Simulation summary

formula, symmetry, case, theory, result, measured
Mg2SnZn9O12, P31m, -, DFT (PBEsol), electron band mass 0.27 m_e, -
sodium tantalate, No. 161, -, DFT (PBEsol), unit-cell edge length a 5.492 angstrom; unit cell dimension c 13.61 angstrom; mass density 7.058 g/cm^3; nearest-neighbor distance averaged over all atoms 2.039 angstrom; minimum interatomic distance 1.948 angstrom, NaTaO3 (Pnma): density = 7.127 g/cm³ (single crystal)
Mo4SSe7, No. 8, -, r²SCAN+rVV10, directionally averaged hole effective mass (harmonic mean) 0.875 m_e, -
WMoSi4, Imma, -, SevenNet-0 (machine-learned potential), compression modulus 213 GPa, -
HfZrPtS6, -, "neutral Hf antisite on the Pt site (HfPt) in a sheet, 36-atom supercell", HSE06@PBE, electron affinity 4.80 eV, -
(001)-oriented fcc technetium surface, -, film thickness 3.9 Å, DFT (PBE), density of states within about 0.2 eV of the Fermi energy 1.283 states/eV per atom, -
Nb2CS2, R-3m, -, rev-vdW-DF2, density of states within about 0.2 eV of the Fermi energy 0.313 states/eV per atom, -
Al2SeS, No. 160, "neutral interstitial Al (Al_i), 28-atom supercell", PBE+D3(BJ), largest host-atom relaxation distance 2.624 angstrom, -